Task: estimate the r2SCAN+rVV10 result for a (V_O + 2F) defect near the interface of amorphous SiO2 with a MoS2 monolayer (in the amorphous SiO2, 1.8 Å away from interface 1) (remark: one site in one model; shallow levels aren't counted).
Answer: energetically favoured defect charge q throughout the energy gap of single-layer MoS2 0.00 e